DFT results

At the vdW-DF-cx level, the yttrium bismuth telluride YBiTe2 [Cmcm] shows an enthalpy of formation of -0.90 eV atom⁻¹.
According to HSE06, the potassium hafnium selenide K2HfSe3 [C2/m] has a calculated minimum direct band gap of 3.02 eV.